First-principles data

According to rev-vdW-DF2, the reaction Ru(CH2CHCHCH2)(PhEt)* → Ru(CH2CHCCH2)(PhEt)* + H* on Ru(10-15) precovered with 5.9 CO per nm² (1.69 nm² cell, PhEt: ethylbenzene) (remark: this method missed its lab check on clean surfaces' barriers) has an E<sub>TS</sub>(covered) − E<sub>TS</sub>(clean), both relative to the gas phase of 0.54 eV.